{"compound": "O vacancy with added H near the interface of amorphous Al2O3 on SnO(001)", "system": "2.7 Å from interface 1 on the SnO side", "method": "r²SCAN+rVV10", "remark": "one site in one model; one charge is only metastable; includes a wider rearrangement of the stack; its depth differs with its charge; the same calculation in HSE06 missed its lab check", "(0/-1) charge transition level above the VBM of SnO [eV]": 0.65}